Formula; Functional; Interface energy [J/m²]
PtSn₂ contact to AlN(0001); r2SCAN meta-GGA; 1.87